Computed values

At the DFT (PBEsol) level, SrCaAsI (space group No. 25) (-0.5% biaxial strain in the (001) plane) shows a volume of 43.1 Å³ per atom.
According to DFT (PBE), ordered Cd0.4Hg0.4Zn0.2Te (space group No. 160) (-0.75% biaxial strain in the (0001) plane) has a lattice constant a of 4.596 Å, a lattice constant c of 57.06 Å, a density of 6.345 g/cm³, a mean distance to the nearest neighbour of 2.804 Å, a shortest distance from Cd to its first shell of neighbours of 2.842 Å and a longest distance from Cd to its first shell of neighbours of 2.864 Å.